Cu_Ga point defect close to the interface of amorphous Al2O3 on amorphous InGaZnO4, 0.5 Å into the amorphous InGaZnO4 from interface 2, at a site bonded to 5 O, Fermi level at the VBM of amorphous InGaZnO4, against fcc Cu and α-Ga
functional: r²SCAN
remark: one site in one model; not checked against measurements
E_form(q = 0): 3.49 eV
E_form(q = -1): 4.52 eV
E_form(q = -2): 6.74 eV

Mo((CH3)3CN)2(N(CH3)2)2* → Mo(CH3C(CH2)(CH3)N)((CH3)3CN)(N(CH3)2)2* + H* on Mo(321) with 5.4 CH3/nm² preadsorbed, slab cell with a surface area of 1.67 nm²
functional: r2SCAN+rVV10//rev-vdW-DF2
remark: the same calculation in rev-vdW-DF2 missed its lab check on clean surfaces' barriers; the layer rearranges into a higher form than its reference, and a lower one may exist; the search may have missed a lower arrangement of the layer
ETS relative to the gas-phase reactant: -1.74 eV
ΔEa,app (covered − clean), with gas-phase reference states: 2.99 eV